{"formula": "ScHf2N3", "sg": "P-3m1", "xc": "r²SCAN", "volumetric mass density [g/cm³]": 10.69, "energy relative to competing phases [meV/atom]": 12, "D(EF) [per eV per atom]": 0.24}
{"formula": "tetragonal Fe4Ni5", "sg": "I4/mmm", "xc": "r²SCAN", "bulk modulus B0 [GPa]": 198}
{"formula": "InAl2N3", "sg": "Cmc21", "xc": "r²SCAN", "atomic volume [Å^3/atom]": 12}
{"formula": "monoclinic Ba2S3", "sg": "C2/m", "xc": "diffusion Monte Carlo on cohesion (with LDA's fixed nodes, against r2SCAN+rVV10)", "DMC correction to the cohesive energy [eV/atom]": -0.24}
{"formula": "monoclinic Co6Fe (11-2) surface", "sg": "C2/m", "xc": "r²SCAN", "workfunction [eV]": 4.9}
{"formula": "monoclinic Ba3HfO15Ta4", "sg": "Pc", "xc": "r2SCANh", "computed bandgap [eV]": 3.7}
{"formula": "monoclinic B3Li5Na4O9", "sg": "C2/c", "xc": "r²SCAN", "magnetic moment per atom [Bohr magnetons per atom]": 0.0}
{"formula": "monoclinic CdCuGaS3", "sg": "Cm", "xc": "r2SCAN+rVV10", "formation energy [eV/atom]": -0.7}